We ran DFT-r2SCAN on RbOsO3 (P-6m2) and found that its calculated direct band gap is 1.09 eV.
We ran DFT-r2SCAN on NaVWO6 (P21/m, #11) and found that its total magnetic moment per atom is 0.00 μB/atom.
When Li2Ba2Ir2O9 (P-3m1, #164) is calculated with DFT-r2SCAN, the formation energy per atom is -1.73 eV per atom.
When Ca2CoZr2O7 (C2/c, #15) is calculated with r2SCAN+U, the calculated density is 4.16 g/cm3 and the formation energy with respect to competing phases is 116 meV/atom.
We ran DFT-r2SCAN on BaLaMgTaO6 (P21/m, #11) and found that its calculated density is 7.31 g/cm3, its formation energy with respect to competing phases is 1 meV/atom and its cohesive energy is 6.66 eV per atom.
When Fe3Si (Pm-3m, #221) (transition: Curie) is calculated with PBE linear response, mean field, the linear-response mean-field estimate of the Curie point is 1308 K.
We ran r2SCAN+rVV10 on Ba2LuVO6 (Fm-3m, #225) and found that its formation energy per atom is -3.29 eV per atom.
We ran r2SCAN+U on MnWO4 (I41md) and found that its transport spin polarization for the optimal current direction is 0.0 %, its maximal altermagnetic spin-splitting energy is 0.00 eV, its average altermagnetic spin splitting is 0.000 eV and its E(lowest non-altermagnetic order) − E(lowest altermagnetic order) is -1.3 meV per magnetic atom.
We ran DFT-r2SCAN on KCo4S4 (I4/mmm, #139) (remark: the magnetic order is undecided) and found that its total magnetic moment per atom is 0.00 μB/atom.
When NaAu3 (P3m1, #156) is calculated with DFT-r2SCAN, the calculated density is 12.29 g/cm3, the formation energy with respect to competing phases is 62 meV/atom, the cohesive energy is 3.07 eV per atom and the density of states at the Fermi energy is 0.23 per eV per atom.
We ran r2SCAN+rVV10 on NO2 (P-3m1, #164) and found that its formation energy per atom is -0.05 eV per atom.
When NaLiBa2H6 (P-6m2, #187) is calculated with DFT-r2SCAN, the average volume per atom is 13.9 Å³/atom.
When YScS3 (Pnma, #62) is calculated with DFT-HSE06, the calculated band gap is 2.76 eV.
We ran DFT-r2SCAN on Li3Co2RuO6 (C2/m, #12) and found that its calculated density is 5.47 g/cm3, its formation energy with respect to competing phases is 59 meV/atom and its cohesive energy is 4.74 eV per atom.
We ran DFT-PBE on YAlF6 (Imma) and found that its total magnetic moment per atom is 0.00 μB/atom.
When V2Br5Cl (Cm, #8) is calculated with r2SCAN+U+rVV10, the average volume per atom is 27.1 Å³/atom.
We ran r2SCAN+U on VO (P63/mmc) and found that its energy change from FM to the most stable non-FM ordering is -508 meV per magnetic atom.
When Rb5Nb4VO15 (P1) is calculated with r2SCAN+rVV10, the compression modulus is 61 GPa.
When NaMnO2 (Pnnm) is calculated with r2SCAN+U+rVV10, the formation energy per atom is -1.95 eV per atom.
We ran DFT-r2SCAN on La2NiPdO6 (P21/c, #14) and found that its formation energy per atom is -2.35 eV per atom.
When NaLu2TaO6 (P21, #4) is calculated with DFT-HSE06, the calculated band gap is 6.10 eV.
When MnFe2Co (P4/mmm, #123) is calculated with DFT-r2SCAN, the total magnetic moment per atom is 0.00 μB/atom.
When RbCrI3 (P-1, #2) is calculated with DFT-r2SCAN, the maximum magnetic moment on an individual atom is 3.71 Bohr magnetons, the J_s is 0.00 T and the energy change from FM to the most stable non-FM ordering is -4 meV per magnetic atom.
We ran r2SCAN+rVV10 on V4O4Cl (Pmmn, #59) and found that its average volume per atom is 11.8 Å³/atom.
When Li3InCl6 (Fmmm, #69) is calculated with r2SCAN+rVV10, the average volume per atom is 20.5 Å³/atom.
When Na(NH3)H (Cc, #9) is calculated with DFT-r2SCAN, the calculated density is 1.19 g/cm3, the formation energy with respect to competing phases is 55 meV/atom and the cohesive energy is 2.80 eV per atom.
When Al3SbTe3 (Cm, #8) is calculated with r2SCAN+rVV10, the calculated density is 4.35 g/cm3, the formation energy with respect to competing phases is 125 meV/atom and the cohesive energy is 3.40 eV per atom.
When U2WOs2 (Cmcm, #63) (NM calculation) is calculated with DFT-r2SCAN, the shear modulus G is 95 GPa and the Young's modulus is 250 GPa.
We ran r2SCAN+rVV10 on Ba2IrO5 (P4/mmm, #123) and found that its calculated band gap is 0.44 eV.
We ran DFT-r2SCAN on V2O5 (C2/m, #12) and found that its r2SCAN-calculated ε_inf is 4.43. In the lab, V2O5 (Pmmn) shows an electronic permittivity of 4.
When LiBaTaSe4 (I-4, #82) is calculated with r2SCANh, the average volume per atom is 30.7 Å³/atom.
We ran DFT-r2SCAN on Nb2MoRh (P42/mmc, #131) and found that its formation energy per atom is -0.19 eV per atom.